Computed values

| compound | symmetry | system | method | bandgap from single-shot GW on top of HSE06 [eV] | smallest same-spin direct gap from G0W0 on top of HSE06 [eV] | splitting between majority- and minority-spin conduction band edges in HSE06-based G0W0 [eV] | valence band edge spin splitting (HSE06+G0W0) [eV] |
|---|---|---|---|---|---|---|---|
| Mg$_{3}$MnO$_{4}$ | Cmmm | start: HSE06 | G0W0@HSE06 | 5.25 | 5.25 | 0.00 | 0.00 |